First-principles data

Formula, Theory, Remark, Log10 of the forward rate constant in s⁻¹ (200 °C), Log10 of the forward rate constant in s⁻¹ (300 °C), Log10 of the forward rate constant in s⁻¹ (400 °C), "Log10 of the backward rate constant in s⁻¹ (300 °C, per site at unit coverages)"
scission of surface-bound CH₂C(O)CHC(CH₂)O into surface-bound CH₂C(O)CHCO and CH₂ on Ni(111), harmonic transition-state theory on r²SCAN+rVV10//rev-vdW-DF2, the same calculation in rev-vdW-DF2 missed its lab check on barriers, 3.2, 5.1, 6.4, 7.6